When Ti3Rh2Au (space group P4/mmm) is calculated with r2SCAN meta-GGA, the real part of the dielectric constant at a wavelength of 633 nm is -3.0 and the imaginary part of the dielectric function at 633 nm is 17.
When Ba2GaSnN (space group P2_1/m) is calculated with r2SCAN+rVV10, the real part of the dielectric constant at a wavelength of 633 nm is 6.4 and the imaginary part of the dielectric function at 633 nm is 9.0.
We ran r2SCAN meta-GGA on Zr2Pt2Ge (space group P4/mbm) and found that its real part of the dielectric constant at a wavelength of 633 nm is 2.7 and its imaginary part of the dielectric function at 633 nm is 27.
When ordered Ba0.5Ca0.5Mg (space group P4/mmm) is calculated with r2SCAN meta-GGA, the real part of the dielectric constant at a wavelength of 633 nm is -4.4 and the imaginary part of the dielectric function at 633 nm is 12.